Simulation summary

Formula, Symmetry, Method, Volume at 300 K with vibrations by a learned potential [Å³ per atom]
cubic Y₈CP₆, Fm-3m, "a learned potential, at 300 K with vibrations, on a structure that the potential relaxed and DFT didn't", 23.28
triclinic Sc₂GeS₅, P-1, "a learned potential, at 300 K with vibrations, on a structure that the potential relaxed and DFT didn't", 21.31